Relaxed structures from a DFT study of the reaction O-H* + SiH2(NEt2)2 → O-SiH2(NEt2)* + HNEt2 (first ligand exchange) on hydroxylated bixbyite In2O3(111), with 3.4 bridging OH per nm²

They can include metastable forms and reference structures, such as a clean host or a free molecule. Learned potentials proposed many of the starting structures, and made any amorphous part.

A slab (C8H34In48N2O78Si), relaxed in r2SCAN+rVV10 with the first 49 atoms held:
171
Lattice="14.3236 0 0 -7.1618 12.4046 0 0 0 30" pbc="T T F"
H 4.276 0.312 6.001
H 11.913 3.546 6
H 5.291 8.563 6
H 0.086 6.326 6.257
H -1.729 9.163 6.256
H 1.632 9.319 6.257
O 4.125 0.157 6.938
O 12.12 3.493 6.937
O 5.232 8.755 6.94
O -0.043 6.332 7.211
O 1.694 9.202 7.21
O -1.659 9.272 7.21
O 3.449 5.996 7.622
O -3.697 6.417 7.621
O 0.241 12.394 7.621
O 8.838 3.029 7.812
O 5.363 3.233 7.812
O 7.277 6.14 7.812
O 10.528 0.131 7.859
O 2.008 3.218 7.858
O 8.942 9.053 7.859
In -1.904 5.331 8.169
In 3.492 8.091 8.17
In -1.595 11.385 8.169
In 3.666 1.933 8.328
In 7.031 1.986 8.265
In 10.812 2.209 8.328
In 9.084 5.096 8.264
In 5.364 5.319 8.264
In 7 8.26 8.328
In -0.003 8.269 8.389
In 1.7 5.216 8.525
In -3.497 8.32 8.525
In 1.79 11.269 8.525
In 0.347 2.245 8.673
In -5.394 10.978 8.673
In 5.04 11.583 8.672
O 1.87 0.644 8.817
O 12.826 1.298 8.816
O 6.782 10.46 8.818
O -0.257 4.351 9.133
O 3.517 10.007 9.134
O -3.268 10.448 9.133
O 5.279 0.783 9.196
O 11.002 4.181 9.196
O 5.197 7.437 9.195
O -1.653 7.294 9.305
O 1.667 7.327 9.305
O -0.021 10.185 9.306
O 7.326 2.237 10.329
O 5.463 4.937 10.322
O 8.726 5.192 10.337
O 10.552 1.835 10.545
O 3.479 2.348 10.522
O 7.454 8.215 10.526
O 1.94 4.893 10.688
O -3.912 8.27 10.687
O 1.952 11.642 10.698
O 0.307 2.037 10.84
O -5.565 11.143 10.847
O 5.255 11.652 10.846
In 12.563 1.359 11.127
In 2.056 0.874 11.169
In 5.402 1.296 11.194
In 10.502 4.037 11.208
In 5.574 7.07 11.204
In 6.884 10.19 11.171
In 0.009 4.159 11.312
In -3.589 10.329 11.309
In 3.564 10.312 11.308
In 7.165 4.119 11.366
In 3.82 4.226 11.448
In 8.761 1.18 11.497
In 1.791 6.944 11.47
In 8.903 6.978 11.464
In -2.064 7.389 11.455
In 0.264 10.472 11.467
O -0.291 6.264 11.784
O 1.887 9.029 11.816
O -1.622 9.529 11.767
O -1.92 3.398 11.933
O 5.205 9.041 11.937
O -3.27 12.385 11.944
O 6.868 0.069 12.107
O 10.839 5.917 12.136
O 3.773 6.41 12.102
O 5.606 3.036 12.38
O 8.892 3.272 12.385
O 7.001 6.019 12.375
O 1.646 0.986 13.317
O 12.739 0.974 13.257
O 7.18 10.497 13.325
O 3.332 4.069 13.449
O 0.284 3.969 13.495
O 9.024 7.471 13.469
O -3.908 10.193 13.478
O 3.599 10.674 13.457
O 9.108 0.759 13.561
O 1.504 6.992 13.812
O -1.879 7.622 13.799
O 0.314 10.247 13.764
In -0.336 6.066 13.97
In -1.798 9.683 13.954
In -1.654 3.09 14.091
In 2.089 9.124 14.053
In 5.371 9.424 14.104
In -3.713 12.348 14.104
In 7.203 0.014 14.264
In 10.985 0.214 14.267
In 3.518 6.048 14.298
In 10.654 6.338 14.33
In -7.144 12.4 14.257
In 5.228 3.17 14.449
In 1.902 2.943 14.469
In 8.961 2.94 14.46
In 7.286 6.285 14.451
In 8.747 9.285 14.469
O 3.844 8.098 14.684
O -1.988 5.069 14.789
O -1.856 11.613 14.774
O 7.044 2.116 14.909
O 8.963 5.03 14.887
O 5.482 5.225 14.894
O 3.675 1.844 15.045
O 10.919 2.256 14.96
O 6.92 8.297 15.042
O 0.027 1.946 15.407
O -5.493 11.407 15.419
O 5.396 11.491 15.362
O 2.212 4.778 15.711
O -4.115 8.113 15.694
H 2.176 10.014 15.831
H 0.046 8.248 16.074
O 1.29 12.096 16.15
H 4.953 11.329 16.234
H -0.124 1.951 16.359
H -5.43 11.522 16.373
H 1.733 8.015 16.526
H 2.484 4.699 16.63
H -4.184 8.016 16.648
H 8.178 0.435 16.704
H 3.926 8.894 16.787
C 0.741 8.208 16.943
H -1.672 10.631 17.01
H 0.49 6.094 17.192
H -1.91 8.886 17.183
Si 1.841 10.797 17.218
H 11.678 1.009 17.294
H 5.344 9.607 17.525
N 3.625 10.828 17.531
C 4.256 9.494 17.639
N 0.779 9.473 17.656
C -1.696 9.809 17.731
C 0.361 7 17.789
H 10.101 1.089 18.067
H -0.676 7.035 18.127
C 11.139 0.791 18.22
H -2.533 9.979 18.414
H 1.471 11.645 18.419
C -0.385 9.719 18.505
C 4.084 11.729 18.604
H 1.006 6.927 18.668
H 5.135 11.486 18.808
H 4.441 7.757 18.902
C 3.975 8.744 18.938
H 11.546 1.423 19.012
H -0.212 10.656 19.037
H 2.901 8.617 19.084
H -0.46 8.938 19.272
H 3.539 11.56 19.542
H 4.377 9.27 19.806

A slab (C8H34In48N2O78Si), relaxed in r2SCAN+rVV10 with the first 49 atoms held:
171
Lattice="14.3236 0 0 -7.1618 12.4046 0 0 0 30" pbc="T T F"
H 4.276 0.312 6.001
H 11.913 3.546 6
H 5.291 8.563 6
H 0.086 6.326 6.257
H -1.729 9.163 6.256
H 1.632 9.319 6.257
O 4.125 0.157 6.938
O 12.12 3.493 6.937
O 5.232 8.755 6.94
O -0.043 6.332 7.211
O 1.694 9.202 7.21
O -1.659 9.272 7.21
O 3.449 5.996 7.622
O -3.697 6.417 7.621
O 0.241 12.394 7.621
O 8.838 3.029 7.812
O 5.363 3.233 7.812
O 7.277 6.14 7.812
O 10.528 0.131 7.859
O 2.008 3.218 7.858
O 8.942 9.053 7.859
In -1.904 5.331 8.169
In 3.492 8.091 8.17
In -1.595 11.385 8.169
In 3.666 1.933 8.328
In 7.031 1.986 8.265
In 10.812 2.209 8.328
In 9.084 5.096 8.264
In 5.364 5.319 8.264
In 7 8.26 8.328
In -0.003 8.269 8.389
In 1.7 5.216 8.525
In -3.497 8.32 8.525
In 1.79 11.269 8.525
In 0.347 2.245 8.673
In -5.394 10.978 8.673
In 5.04 11.583 8.672
O 1.87 0.644 8.817
O 12.826 1.298 8.816
O 6.782 10.46 8.818
O -0.257 4.351 9.133
O 3.517 10.007 9.134
O -3.268 10.448 9.133
O 5.279 0.783 9.196
O 11.002 4.181 9.196
O 5.197 7.437 9.195
O -1.653 7.294 9.305
O 1.667 7.327 9.305
O -0.021 10.185 9.306
O 7.324 2.234 10.33
O 5.461 4.937 10.324
O 8.722 5.192 10.335
O 10.551 1.834 10.544
O 3.48 2.347 10.524
O 7.453 8.215 10.527
O 1.942 4.892 10.687
O -3.912 8.273 10.687
O 1.952 11.641 10.697
O 0.309 2.037 10.84
O -5.565 11.144 10.847
O 5.254 11.651 10.847
In 12.563 1.36 11.124
In 2.056 0.875 11.173
In 5.403 1.293 11.196
In 10.5 4.037 11.206
In 5.573 7.072 11.206
In 6.885 10.19 11.171
In 0.011 4.159 11.311
In -3.588 10.332 11.308
In 3.564 10.31 11.308
In 7.163 4.12 11.366
In 8.758 1.179 11.496
In 3.819 4.225 11.451
In 1.791 6.944 11.469
In 8.903 6.979 11.463
In -2.063 7.39 11.454
In 0.267 10.471 11.467
O -0.287 6.265 11.78
O 1.887 9.027 11.815
O -1.62 9.537 11.765
O -1.919 3.399 11.927
O 5.206 9.042 11.941
O -3.27 12.387 11.949
O 6.867 0.062 12.113
O 10.834 5.917 12.128
O 3.771 6.41 12.106
O 5.608 3.034 12.383
O 8.889 3.274 12.384
O 6.999 6.02 12.376
O 1.645 0.985 13.322
O 12.738 0.976 13.252
O 7.186 10.495 13.323
O 0.285 3.971 13.495
O 3.333 4.069 13.453
O 9.023 7.471 13.47
O -3.907 10.195 13.476
O 3.589 10.671 13.455
O 9.107 0.759 13.555
O 1.502 6.997 13.822
O -1.886 7.621 13.769
O 0.322 10.235 13.779
In -1.801 9.682 13.95
In -0.339 6.066 13.965
In -1.656 3.09 14.085
In 2.098 9.118 14.053
In 5.375 9.431 14.11
In -3.709 12.346 14.11
In 7.209 0.002 14.271
In 10.984 0.214 14.258
In 3.516 6.047 14.303
In 10.654 6.337 14.322
In -7.148 12.397 14.259
In 1.901 2.942 14.47
In 8.959 2.941 14.457
In 5.231 3.165 14.452
In 7.283 6.285 14.451
In 8.752 9.286 14.469
O 3.853 8.096 14.692
O -1.996 5.067 14.776
O -1.852 11.603 14.786
O 7.048 2.104 14.915
O 8.96 5.031 14.889
O 5.483 5.22 14.898
O 3.677 1.842 15.047
O 10.916 2.256 14.953
O 6.927 8.299 15.047
O 5.392 11.485 15.349
O 0.023 1.946 15.406
O -5.493 11.406 15.419
O 2.208 4.778 15.716
O -4.078 8.132 15.69
H 2.246 9.964 15.873
H -0.498 7.961 15.958
O 1.379 12.065 16.126
H 4.908 11.315 16.217
H -0.13 1.949 16.358
H -5.43 11.518 16.374
H 2.49 4.692 16.632
H 0.094 6.386 16.586
H -4.182 8.004 16.637
H 8.293 0.419 16.671
H 1.918 8.015 16.666
C -0.137 7.427 16.844
H 4.014 8.894 16.867
H 11.759 1.07 17.176
Si 1.963 10.804 17.225
C 1.113 8.097 17.402
H 5.471 9.635 17.492
N 3.764 10.874 17.5
H -0.96 7.405 17.56
H -1.816 9.576 17.623
C 4.389 9.54 17.665
N 0.953 9.49 17.776
H -1.208 11.211 17.838
H 10.205 1.14 17.994
C 11.252 0.862 18.122
H 1.45 7.513 18.274
C -1.353 10.254 18.344
H 1.605 11.705 18.394
C 4.235 11.813 18.536
H 5.296 11.593 18.715
C -0.02 9.71 18.848
H 11.671 1.518 18.888
H 4.573 7.868 19.01
C 4.166 8.881 19.022
H -2.05 10.406 19.173
H 3.101 8.823 19.258
H -0.175 8.764 19.381
H 3.718 11.654 19.491
H 0.393 10.412 19.577
H 4.661 9.427 19.827

A slab (C8H34In48N2O78Si), relaxed in r2SCAN+rVV10 with the first 49 atoms held:
171
Lattice="14.3236 0 0 -7.1618 12.4046 0 0 0 30" pbc="T T F"
H 4.276 0.312 6.001
H 11.913 3.546 6
H 5.291 8.563 6
H 0.086 6.326 6.257
H -1.729 9.163 6.256
H 1.632 9.319 6.257
O 4.125 0.157 6.938
O 12.12 3.493 6.937
O 5.232 8.755 6.94
O -0.043 6.332 7.211
O 1.694 9.202 7.21
O -1.659 9.272 7.21
O 3.449 5.996 7.622
O -3.697 6.417 7.621
O 0.241 12.394 7.621
O 8.838 3.029 7.812
O 5.363 3.233 7.812
O 7.277 6.14 7.812
O 10.528 0.131 7.859
O 2.008 3.218 7.858
O 8.942 9.053 7.859
In -1.904 5.331 8.169
In 3.492 8.091 8.17
In -1.595 11.385 8.169
In 3.666 1.933 8.328
In 7.031 1.986 8.265
In 10.812 2.209 8.328
In 9.084 5.096 8.264
In 5.364 5.319 8.264
In 7 8.26 8.328
In -0.003 8.269 8.389
In 1.7 5.216 8.525
In -3.497 8.32 8.525
In 1.79 11.269 8.525
In 0.347 2.245 8.673
In -5.394 10.978 8.673
In 5.04 11.583 8.672
O 1.87 0.644 8.817
O 12.826 1.298 8.816
O 6.782 10.46 8.818
O -0.257 4.351 9.133
O 3.517 10.007 9.134
O -3.268 10.448 9.133
O 5.279 0.783 9.196
O 11.002 4.181 9.196
O 5.197 7.437 9.195
O -1.653 7.294 9.305
O 1.667 7.327 9.305
O -0.021 10.185 9.306
O 7.321 2.244 10.328
O 5.457 4.937 10.323
O 8.727 5.201 10.336
O 10.552 1.838 10.539
O 3.472 2.347 10.524
O 7.457 8.212 10.521
O 1.933 4.89 10.688
O -3.9 8.278 10.693
O 1.955 11.645 10.694
O 0.299 2.029 10.844
O -5.556 11.139 10.844
O 5.258 11.649 10.846
In 12.552 1.349 11.149
In 2.048 0.869 11.175
In 5.389 1.305 11.189
In 10.505 4.044 11.207
In 5.569 7.072 11.206
In 6.89 10.187 11.164
In 0.004 4.15 11.314
In -3.578 10.333 11.314
In 3.565 10.315 11.312
In 7.162 4.128 11.364
In 3.812 4.227 11.448
In 8.762 1.189 11.48
In 1.785 6.944 11.469
In 8.907 6.985 11.464
In -2.055 7.392 11.46
In 0.275 10.474 11.459
O -0.288 6.259 11.788
O 1.876 9.029 11.82
O -1.602 9.532 11.785
O -1.927 3.39 11.939
O 5.207 9.042 11.932
O -3.273 12.389 11.953
O 6.85 0.06 12.077
O 10.847 5.923 12.136
O 3.763 6.406 12.099
O 5.605 3.038 12.383
O 8.891 3.289 12.376
O 6.998 6.026 12.375
O 1.629 0.969 13.322
O 12.693 0.958 13.287
O 7.207 10.483 13.306
O 3.319 4.06 13.449
O 9.079 0.779 13.536
O 0.271 3.953 13.494
O 9.032 7.474 13.466
O -3.883 10.19 13.489
O 3.584 10.667 13.451
O 1.495 7.006 13.833
O -1.859 7.626 13.81
O 0.359 10.292 13.816
In -0.331 6.048 13.973
In -1.771 9.686 13.967
In -1.677 3.072 14.101
In 2.117 9.124 14.059
In 5.385 9.432 14.098
In -3.718 12.336 14.112
In 7.178 0.058 14.207
In 3.507 6.038 14.298
In -3.664 6.344 14.33
In 7.153 12.38 14.259
In 10.927 0.181 14.351
In 8.954 2.956 14.446
In 7.279 6.288 14.45
In 1.887 2.923 14.466
In 5.21 3.17 14.451
In 8.758 9.285 14.469
O 3.866 8.082 14.651
O -1.993 5.064 14.787
O -1.836 11.617 14.787
O 7.038 2.112 14.898
O 8.957 5.041 14.888
O 5.477 5.22 14.891
O 3.669 1.831 15.037
O 10.89 2.267 14.982
O 6.932 8.296 15.046
O 5.418 11.415 15.348
O 0.015 1.932 15.411
O -5.492 11.398 15.419
O 2.2 4.757 15.686
O -4.09 8.123 15.701
H 0.313 9.058 16.028
H 2.385 9.891 15.975
O 2.308 12.167 16.086
H 5.041 11.126 16.244
H -0.128 1.931 16.364
H -5.434 11.505 16.374
H 9.412 0.593 16.578
H 2.322 4.762 16.639
H -4.236 7.97 16.64
H 0.452 6.709 16.836
H 4.004 8.559 16.809
H 2.023 7.508 16.952
C 0.335 8.859 17.112
C 1.003 7.509 17.344
Si 2.372 10.849 17.275
H -0.718 8.799 17.412
H 5.588 8.975 17.382
C 4.522 9.061 17.627
N 4.119 10.481 17.592
H 6.66 11.513 17.683
N 0.946 9.983 17.808
H 1.047 7.27 18.408
H 2.261 11.876 18.386
H 4.42 12.316 18.53
H -0.884 10.634 18.603
C 6.262 11.225 18.66
C 4.739 11.28 18.665
H 4.463 7.282 18.837
C 4.239 8.346 18.942
H 6.641 10.229 18.893
C 0.146 10.45 18.941
H 3.187 8.447 19.219
H 0.547 11.41 19.265
H 6.657 11.913 19.41
H 4.37 10.98 19.655
H 4.845 8.729 19.766
H -0.302 8.524 19.86
C 0.129 9.492 20.126
H 1.143 9.321 20.493
H -0.467 9.906 20.943

A slab (C4H23In48NO78Si), relaxed in r2SCAN+rVV10 with the first 49 atoms held:
155
Lattice="14.3236 0 0 -7.1618 12.4046 0 0 0 30" pbc="T T F"
H 4.276 0.312 6.001
H 11.913 3.546 6
H 5.291 8.563 6
H 0.086 6.326 6.257
H -1.729 9.163 6.256
H 1.632 9.319 6.257
O 4.125 0.157 6.938
O 12.12 3.493 6.937
O 5.232 8.755 6.94
O -0.043 6.332 7.211
O 1.694 9.202 7.21
O -1.659 9.272 7.21
O 3.449 5.996 7.622
O -3.697 6.417 7.621
O 0.241 12.394 7.621
O 8.838 3.029 7.812
O 5.363 3.233 7.812
O 7.277 6.14 7.812
O 10.528 0.131 7.859
O 2.008 3.218 7.858
O 8.942 9.053 7.859
In -1.904 5.331 8.169
In 3.492 8.091 8.17
In -1.595 11.385 8.169
In 3.666 1.933 8.328
In 7.031 1.986 8.265
In 10.812 2.209 8.328
In 9.084 5.096 8.264
In 5.364 5.319 8.264
In 7 8.26 8.328
In -0.003 8.269 8.389
In 1.7 5.216 8.525
In -3.497 8.32 8.525
In 1.79 11.269 8.525
In 0.347 2.245 8.673
In -5.394 10.978 8.673
In 5.04 11.583 8.672
O 1.87 0.644 8.817
O 12.826 1.298 8.816
O 6.782 10.46 8.818
O -0.257 4.351 9.133
O 3.517 10.007 9.134
O -3.268 10.448 9.133
O 5.279 0.783 9.196
O 11.002 4.181 9.196
O 5.197 7.437 9.195
O -1.653 7.294 9.305
O 1.667 7.327 9.305
O -0.021 10.185 9.306
O 7.315 2.25 10.327
O 5.453 4.944 10.327
O 8.72 5.212 10.33
O 10.551 1.843 10.526
O 3.478 2.344 10.522
O 7.449 8.216 10.525
O 1.938 4.88 10.688
O -3.906 8.279 10.69
O 1.962 11.644 10.695
O 0.29 2.022 10.847
O -5.562 11.138 10.848
O 5.259 11.647 10.849
In 2.054 0.873 11.163
In 5.413 1.286 11.202
In 12.536 1.345 11.165
In 10.503 4.051 11.207
In 5.563 7.07 11.205
In 6.885 10.185 11.166
In 0 4.139 11.312
In -3.582 10.331 11.312
In 3.572 10.334 11.321
In 7.161 4.135 11.368
In 8.76 1.201 11.463
In 3.818 4.217 11.457
In 1.787 6.924 11.455
In 8.903 6.987 11.463
In -2.057 7.394 11.455
In 0.272 10.487 11.459
O -0.292 6.252 11.777
O 1.892 9.022 11.784
O -1.603 9.531 11.771
O -1.933 3.387 11.946
O 5.194 9.039 11.943
O -3.269 12.384 11.939
O 6.878 0.055 12.119
O 10.846 5.931 12.134
O 3.763 6.415 12.12
O 5.599 3.039 12.375
O 8.889 3.329 12.379
O 6.994 6.034 12.378
O 12.649 0.94 13.307
O 1.644 0.98 13.309
O 7.181 10.482 13.315
O 9.127 0.848 13.472
O 0.267 3.946 13.491
O 3.326 4.064 13.459
O 9.028 7.484 13.465
O -3.882 10.197 13.489
O 3.605 10.655 13.51
O 1.493 6.97 13.811
O -1.862 7.629 13.81
O 0.375 10.223 13.803
In -1.763 9.696 13.947
In -0.347 6.033 13.957
In 2.111 9.064 13.972
In -1.69 3.056 14.107
In 5.372 9.404 14.106
In -3.688 12.348 14.096
In 7.156 12.403 14.212
In 7.312 0.025 14.303
In 3.511 6.038 14.32
In -3.668 6.35 14.328
In 5.231 3.159 14.447
In 10.84 0.182 14.453
In 1.892 2.932 14.467
In 8.967 2.958 14.455
In 7.284 6.284 14.452
In 8.757 9.294 14.466
O 3.824 8.105 14.733
O -1.796 11.635 14.735
O -2.004 5.058 14.779
O 7.053 2.126 14.889
O 8.964 5.052 14.898
O 5.478 5.222 14.893
O 3.672 1.834 15.047
O 10.896 2.268 15.03
O 6.926 8.298 15.049
O 0.026 1.938 15.402
O -5.498 11.41 15.403
O 5.454 11.469 15.409
O 2.186 4.774 15.703
O -4.104 8.131 15.716
O 1.916 11.992 15.767
H -0.439 9.146 16.206
H 1.938 9.451 16.202
H -0.121 1.949 16.354
H 5.508 11.362 16.365
H -5.426 11.531 16.356
H 2.392 4.728 16.641
H -4.306 7.943 16.637
Si 1.715 10.808 16.847
H -1.772 10.053 16.918
C -0.792 9.61 17.138
H 6.561 0.956 17.154
H -2.027 12.344 17.278
N 0.149 10.66 17.501
C 5.973 0.348 17.845
H -1.663 7.767 17.851
H 2.726 10.961 17.93
C -0.936 8.512 18.185
H 0.022 8.014 18.35
C -0.338 11.649 18.464
H 5.577 1.006 18.623
H 0.531 12.094 18.963
H -1.279 8.914 19.14
H -0.902 11.133 19.249

A slab (C4H23In48NO78Si), relaxed in r2SCAN+rVV10 with the first 49 atoms held:
155
Lattice="14.3236 0 0 -7.1618 12.4046 0 0 0 30" pbc="T T F"
H 4.276 0.312 6.001
H 11.913 3.546 6
H 5.291 8.563 6
H 0.086 6.326 6.257
H -1.729 9.163 6.256
H 1.632 9.319 6.257
O 4.125 0.157 6.938
O 12.12 3.493 6.937
O 5.232 8.755 6.94
O -0.043 6.332 7.211
O 1.694 9.202 7.21
O -1.659 9.272 7.21
O 3.449 5.996 7.622
O -3.697 6.417 7.621
O 0.241 12.394 7.621
O 8.838 3.029 7.812
O 5.363 3.233 7.812
O 7.277 6.14 7.812
O 10.528 0.131 7.859
O 2.008 3.218 7.858
O 8.942 9.053 7.859
In -1.904 5.331 8.169
In 3.492 8.091 8.17
In -1.595 11.385 8.169
In 3.666 1.933 8.328
In 7.031 1.986 8.265
In 10.812 2.209 8.328
In 9.084 5.096 8.264
In 5.364 5.319 8.264
In 7 8.26 8.328
In -0.003 8.269 8.389
In 1.7 5.216 8.525
In -3.497 8.32 8.525
In 1.79 11.269 8.525
In 0.347 2.245 8.673
In -5.394 10.978 8.673
In 5.04 11.583 8.672
O 1.87 0.644 8.817
O 12.826 1.298 8.816
O 6.782 10.46 8.818
O -0.257 4.351 9.133
O 3.517 10.007 9.134
O -3.268 10.448 9.133
O 5.279 0.783 9.196
O 11.002 4.181 9.196
O 5.197 7.437 9.195
O -1.653 7.294 9.305
O 1.667 7.327 9.305
O -0.021 10.185 9.306
O 7.314 2.25 10.326
O 5.451 4.942 10.326
O 8.719 5.211 10.328
O 10.552 1.843 10.525
O 3.478 2.343 10.523
O 7.448 8.217 10.524
O 1.939 4.881 10.688
O -3.905 8.281 10.69
O 1.962 11.643 10.694
O 0.292 2.022 10.847
O -5.56 11.138 10.849
O 5.258 11.647 10.849
In 2.055 0.872 11.167
In 5.41 1.286 11.201
In 12.539 1.347 11.162
In 10.502 4.05 11.206
In 5.561 7.071 11.205
In 6.885 10.186 11.166
In 0.001 4.141 11.313
In -3.579 10.331 11.316
In 3.57 10.332 11.322
In 7.16 4.135 11.368
In 8.76 1.201 11.457
In 3.817 4.217 11.456
In 1.786 6.926 11.455
In 8.902 6.987 11.458
In -2.058 7.395 11.457
In 0.272 10.485 11.459
O -0.291 6.253 11.776
O 1.891 9.021 11.79
O -1.602 9.534 11.777
O -1.931 3.388 11.944
O 5.193 9.04 11.941
O -3.268 12.384 11.945
O 6.874 0.054 12.116
O 10.843 5.93 12.131
O 3.762 6.414 12.121
O 5.6 3.038 12.376
O 8.887 3.328 12.377
O 6.991 6.033 12.376
O 12.656 0.942 13.303
O 1.648 0.979 13.313
O 7.18 10.483 13.313
O 9.127 0.847 13.463
O 0.268 3.949 13.492
O 3.327 4.062 13.458
O 9.023 7.485 13.457
O -3.878 10.197 13.497
O 3.603 10.656 13.51
O 1.49 6.97 13.816
O -1.87 7.628 13.799
O 0.376 10.23 13.804
In -0.352 6.037 13.956
In 2.108 9.064 13.983
In -1.756 9.694 13.96
In -1.688 3.061 14.105
In 5.37 9.405 14.105
In -3.681 12.345 14.105
In 7.159 12.402 14.215
In 7.311 0.025 14.292
In 3.51 6.037 14.32
In 10.65 6.347 14.324
In 10.852 0.192 14.436
In 5.232 3.158 14.448
In 7.282 6.285 14.449
In 1.893 2.931 14.467
In 8.964 2.955 14.453
In 8.753 9.292 14.463
O 3.825 8.103 14.731
O -2.006 5.06 14.779
O -1.79 11.628 14.761
O 7.052 2.118 14.893
O 8.959 5.049 14.892
O 5.478 5.22 14.893
O 3.674 1.834 15.05
O 10.897 2.274 15.021
O 6.921 8.297 15.045
O 0.027 1.94 15.402
O -5.501 11.407 15.405
O 5.454 11.474 15.405
O 2.191 4.77 15.706
O -4.136 8.109 15.711
O 1.944 12.037 15.766
H -0.598 8.626 16.221
H 1.942 9.473 16.201
H -0.119 1.95 16.354
H 5.487 11.368 16.362
H -5.436 11.524 16.359
H 2.418 4.712 16.638
H -4.318 7.929 16.637
H -1.972 9.573 16.844
Si 1.844 10.853 16.848
C -1.156 8.902 17.123
H 7.028 0.41 17.18
H -1.598 7.986 17.525
H -1.516 11.818 17.547
N 0.33 10.829 17.625
H 3.037 10.896 17.751
C -0.482 12.022 17.85
C -0.215 9.572 18.119
H 0.607 8.887 18.356
H -0.737 9.747 19.066
C 6.73 0.13 19.285
H 6.101 1.016 19.391
H 7.751 0.399 19.561
H -0.788 11.787 19.997

A slab (C4H23In48NO78Si), relaxed in r2SCAN+rVV10 with the first 49 atoms held:
155
Lattice="14.3236 0 0 -7.1618 12.4046 0 0 0 30" pbc="T T F"
H 4.276 0.312 6.001
H 11.913 3.546 6
H 5.291 8.563 6
H 0.086 6.326 6.257
H -1.729 9.163 6.256
H 1.632 9.319 6.257
O 4.125 0.157 6.938
O 12.12 3.493 6.937
O 5.232 8.755 6.94
O -0.043 6.332 7.211
O 1.694 9.202 7.21
O -1.659 9.272 7.21
O 3.449 5.996 7.622
O -3.697 6.417 7.621
O 0.241 12.394 7.621
O 8.838 3.029 7.812
O 5.363 3.233 7.812
O 7.277 6.14 7.812
O 10.528 0.131 7.859
O 2.008 3.218 7.858
O 8.942 9.053 7.859
In -1.904 5.331 8.169
In 3.492 8.091 8.17
In -1.595 11.385 8.169
In 3.666 1.933 8.328
In 7.031 1.986 8.265
In 10.812 2.209 8.328
In 9.084 5.096 8.264
In 5.364 5.319 8.264
In 7 8.26 8.328
In -0.003 8.269 8.389
In 1.7 5.216 8.525
In -3.497 8.32 8.525
In 1.79 11.269 8.525
In 0.347 2.245 8.673
In -5.394 10.978 8.673
In 5.04 11.583 8.672
O 1.87 0.644 8.817
O 12.826 1.298 8.816
O 6.782 10.46 8.818
O -0.257 4.351 9.133
O 3.517 10.007 9.134
O -3.268 10.448 9.133
O 5.279 0.783 9.196
O 11.002 4.181 9.196
O 5.197 7.437 9.195
O -1.653 7.294 9.305
O 1.667 7.327 9.305
O -0.021 10.185 9.306
O 7.315 2.247 10.328
O 5.453 4.944 10.327
O 8.721 5.212 10.33
O 10.552 1.842 10.528
O 3.479 2.342 10.525
O 7.449 8.218 10.525
O 1.941 4.88 10.688
O -3.904 8.281 10.692
O 1.956 11.646 10.691
O 0.295 2.022 10.846
O -5.559 11.14 10.848
O 5.255 11.646 10.847
In 2.056 0.872 11.173
In 5.411 1.287 11.203
In 12.541 1.346 11.16
In 10.503 4.05 11.207
In 5.565 7.072 11.206
In 6.886 10.188 11.167
In 0.002 4.139 11.312
In -3.58 10.334 11.315
In 3.564 10.327 11.312
In 7.163 4.134 11.368
In 8.76 1.2 11.463
In 3.82 4.217 11.457
In 1.785 6.922 11.452
In 8.904 6.989 11.463
In -2.057 7.394 11.457
In 0.267 10.489 11.458
O -0.293 6.251 11.776
O 1.874 9.017 11.777
O -1.603 9.533 11.779
O -1.93 3.388 11.942
O 5.193 9.041 11.942
O -3.265 12.385 11.95
O 6.872 0.053 12.125
O 10.844 5.932 12.133
O 3.764 6.42 12.123
O 5.6 3.042 12.375
O 8.89 3.324 12.378
O 6.995 6.033 12.377
O 12.666 0.944 13.297
O 1.649 0.976 13.319
O 7.185 10.488 13.311
O 9.122 0.84 13.474
O 0.27 3.946 13.492
O 3.328 4.067 13.459
O 9.026 7.487 13.464
O -3.879 10.202 13.495
O 3.568 10.646 13.48
O 1.495 6.967 13.81
O -1.859 7.627 13.808
O 0.373 10.227 13.823
In -0.348 6.032 13.956
In 2.102 9.059 13.964
In -1.763 9.693 13.958
In -1.686 3.057 14.103
In 5.361 9.424 14.1
In -3.678 12.343 14.114
In 7.159 12.399 14.231
In 7.31 0.025 14.307
In 3.513 6.042 14.32
In 10.654 6.348 14.328
In 10.86 0.181 14.416
In 5.235 3.162 14.448
In 7.285 6.289 14.45
In 1.896 2.93 14.466
In 8.968 2.954 14.455
In 8.751 9.298 14.465
O -2.004 5.057 14.776
O 3.816 8.117 14.753
O -1.786 11.62 14.778
O 7.053 2.122 14.883
O 8.961 5.05 14.893
O 5.478 5.227 14.896
O 3.679 1.837 15.043
O 10.9 2.267 15.018
O 6.913 8.301 15.039
O 0.025 1.936 15.405
O -5.506 11.402 15.413
O 5.422 11.448 15.356
O 2.191 4.774 15.704
O -4.111 8.126 15.7
O 1.976 12.013 15.792
H 1.905 9.465 16.253
H 5.129 11.233 16.263
H -0.125 1.934 16.356
H -5.454 11.509 16.369
H 2.405 4.718 16.64
H -4.232 7.982 16.643
Si 2.074 10.833 16.878
H 6.131 9.485 17.212
H 3.792 8.698 17.359
N 3.658 10.753 17.6
H 0.987 10.956 17.89
H 10.719 0.39 17.98
C 4.137 9.444 18.079
C 5.652 9.349 18.185
C 4.021 11.913 18.434
H 5.103 12.083 18.374
H 5.927 8.351 18.53
H 6.064 10.072 18.893
H 3.689 9.192 19.05
C 3.611 11.806 19.898
H 2.539 11.626 19.992
H 11.009 0.33 20.421
H 4.139 10.997 20.405
